Computed values

We ran r2SCAN on HSE06 geometries on the La_Zr defect in ordered Hf0.5Zr0.5O2 [Pc, monoclinic] (polar orthorhombic phase, Hf and Zr in alternate (001) planes, charge 0, spin 1/2, about C1 symmetry, nucleus: O with 1 Zr at 2.12 Å, 2 Hf at 2.13 to 2.24 Å and 1 La at 2.44 Å, 4.67 Å from the atom with the most spin) (remark: a lower, rearranged state exists) and found that its quadrupole coupling eQVzz/h of ¹⁷O is -1.53 MHz and its net spin on the atom (in its Voronoi cell) is 0.023 electrons.

When Si on Al's site next to interstitial H in α-Al2O3 [R-3c] (charge +1, spin 1/2, about C1 symmetry, nucleus: O with 1 Si at 1.84 Å, 3 Al at 1.91 to 2.01 Å and 1 H at 2.06 Å, 2.06 Å from the atom with the most spin) is calculated with DD-PBE0 on HSE06 geometries (remark: this charge is never the stable one; the sign means little, as η is near 1), the quadrupole coupling eQVzz/h of ¹⁷O is 2.99 MHz.

When the Ti_i defect in m-HfO2 (charge +3, spin 1/2, about C1 symmetry, nucleus: O with 1 Ti at 1.97 Å and 3 Hf at 2.14 to 2.23 Å, 1.97 Å from the atom with the most spin) is calculated with r2SCAN on HSE06 geometries, the quadrupole coupling eQVzz/h of ¹⁷O is -1.21 MHz and the net spin on the atom (in its Voronoi cell) is 0.026 electrons.

We ran DFT-HSE06 on the H_i defect in rutile TiO2 [P4_2/mnm, tetragonal] (charge 0, spin 1/2, about C1 symmetry, nucleus: O with 3 Ti at 1.88 to 2.02 Å, 2.02 Å from the atom with the most spin) (remark: the sign means little, as η is near 1) and found that its quadrupole coupling eQVzz/h of ¹⁷O is 1.32 MHz and its field-gradient asymmetry η is 0.94.

When a nearest-neighbor H_i–O_i pair in bixbyite In2O3 [Ia-3, cubic] (charge 0, spin 1/2, about C1 symmetry, nucleus: O with 4 In at 2.12 to 2.26 Å and 1 O at 2.42 Å, 2.42 Å from the atom with the most spin) is calculated with r2SCAN on HSE06 geometries (remark: this charge is never the stable one), the quadrupole coupling eQVzz/h of ¹⁷O is -1.39 MHz and the net spin on the atom (in its Voronoi cell) is 0.129 electrons.

We ran r2SCAN on HSE06 geometries on the C_i defect in monoclinic ZrO2 (charge -1, spin 1/2, about C1 symmetry, nucleus: O with 3 Zr at 2.04 to 2.16 Å, 2.67 Å from the atom with the most spin) (remark: this charge is never the stable one) and found that its quadrupole coupling eQVzz/h of ¹⁷O is 0.70 MHz and its net spin on the atom (in its Voronoi cell) is 0.034 electrons.

We ran r2SCAN on HSE06 geometries on a nearest-neighbor N_O–H_i pair in tetragonal rutile SnO2 (charge +1, spin 1/2, about Cs symmetry, nucleus: O with 3 Sn at 2.07 to 2.09 Å and 1 H at 2.32 Å, 2.92 Å from the atom with the most spin, mean of 2 alike) (remark: a lower, rearranged state exists) and found that its quadrupole coupling eQVzz/h of ¹⁷O is 6.17 MHz and its net spin on the atom (in its Voronoi cell) is 0.016 electrons.

When a nearest-neighbor N_O–N_O pair in alpha-quartz SiO2 (charge +1, spin 1/2, about C1 symmetry, nucleus: O with 2 Si at 1.60 to 1.62 Å, 2.74 Å from the atom with the most spin) is calculated with r2SCAN on HSE06 geometries, the quadrupole coupling eQVzz/h of ¹⁷O is -5.13 MHz and the net spin on the atom (in its Voronoi cell) is 0.024 electrons.